the third transition state in the aqueous cleavage of the Si-C bond of SiF3-CH3 (a cluster model of a low-k organosilicate) by water (helped by ethylenediamine) (3 further explicit waters, etchant at 1 mol/L, associative path; at this point: Si-C breaks and H transfer) was studied in ωB97M-V/SMD//B3LYP-D4, where its Si-C Wiberg bond order (bond to the leaving group) equals 0.26, its IAO partial charge of the central Si equals 1.92 e and its IAO partial charge of the leaving carbon atom equals -0.95 e.
Within ωB97M-V/SMD//B3LYP-D4, the second transition state in the aqueous cleavage of the Si-C bond of Si(OH)3-CH2SiH3 (a cluster model of SiC or SiCO) by HF2⁻ (6 further explicit waters, etchant at 1 mol/L, associative path; at this point: Si-C breaks and 3 H transfers) is found to have a Si-C Wiberg bond order (bond to the leaving group) of 0.16, an IAO partial charge of the central Si of 1.94 e and an IAO partial charge of the leaving carbon atom of -1.22 e.